Calculated properties

1. HfTi5Zr3 (P-6m2, #187): r2SCAN meta-GGA modulus of rigidity 53 GPa, E 134 GPa
2. Hf2O10P2 (Cmce, #64): r2SCAN meta-GGA incompressibility 171 GPa
3. Ta3SiTe6 (Pnma), (010) surface: r2SCAN+rVV10 surface formation energy 0.2 J m-2
4. AuFe2 (I4/mmm, #139), (001) surface, slab: large: r2SCAN meta-GGA r²SCAN adsorption energy of F 0.39 eV
5. B4FeNd (Pbam, #55): r2SCAN meta-GGA incompressibility 160 GPa
6. Mg2FeIr2 (I4/mmm), (001) surface, sites: 1: RPA, on RPBE's structures H adsorption energy (RPA) -0.29 eV
7. Ga2Li2O16TeW3 (P2, #3): r2SCAN meta-GGA ε_elec from r2SCAN 4.41
8. Cd5Hg2Se6Te3Zn2 (I-4m2, #119): r2SCAN+rVV10 enthalpy of formation -0.6 eV per atom
9. Al7O12Sc (R3, #146): r2SCAN meta-GGA modulus of rigidity 142 GPa, E 357 GPa
10. C3Cu2Se2 (P2_1/m, #11): r2SCAN meta-GGA magnetization M 0.0 μB per atom
11. KPZn (P6_3/mmc, #194): r2SCAN meta-GGA modulus of rigidity 30 GPa, E 73 GPa
12. KS4 (C2): r2SCAN+rVV10 calculated E_gap 1.6 eV
13. CsHf8N10 (R-3m, #166): r2SCAN+rVV10 magnetization M 0.0 μB per atom
14. B2BiO6Y (Pmn2_1, #31): r2SCAN meta-GGA mass per unit volume 6.14 g/cm3, energy relative to the most stable decomposition products 60 meV atom⁻¹, cohesive energy of the solid 6.20 eV per atom
15. B3CoNi2 (Cmcm, #63), (010) surface: r2SCAN meta-GGA vacuum work function 5.2 eV
16. Co5Ru3Sn11Te13 (P-1, #2): r2SCAN meta-GGA calculated E_gap 0.0 eV
17. B4FeTh (Pbam, #55): r2SCAN meta-GGA magnetization M 0.3 μB per atom
18. AsCa2I2Rb (P-3m1, #164), Te(I) center: r2SCAN+rVV10, against HSE06's band edges acceptor ionisation energy (E_A − E_V) 0.45 eV, deepest defect transition level, from the nearer of the VBM and CBM 0.45 eV
19. O3Rb2Ti (Cmce, #64): DD-r2SCANH with spin-orbit coupling calculated E_gap 7.5 eV
20. rock-salt TiN (Fm-3m), (100) surface: r2SCAN meta-GGA vacuum work function 2.8 eV [lab value: TiN (Fm-3m): work function = 4.6 eV]
21. GaGe4Hf9 (I4/mcm, #140), (114) surface: r2SCAN meta-GGA surface formation energy 2.0 J m-2
22. CsGe9Ni27Te18 (R3m, #160): r2SCAN+rVV10 enthalpy of formation -0.2 eV per atom
23. ClH2In2NO2 (P2_1, #4): HSE06+D3 calculated smallest valence-to-conduction band separation at the same k-point 2.77 eV, calculated band gap including spin-orbit coupling 2.76 eV, mass per unit volume 5.18 g/cm3, energy relative to the most stable decomposition products 165 meV atom⁻¹
24. AlFe2Hf (Fm-3m, #225): r2SCAN meta-GGA incompressibility 122 GPa